DFT results

monoclinic Pb3As2O8 (C2) / SevenNet-0 (machine-learned potential) / formation energy from the elements -1.35 eV/atom [experiment: Pb3As2O8 (phase not stated): formation enthalpy -1780.2 kJ/mol (single crystal, 298.15 K)]
InGaSb2 (P3m1) / PBEsol+D3(BJ) (remark: doubtful: it includes the strain energy of another functional's geometry) / formation energy from the elements 0.03 eV/atom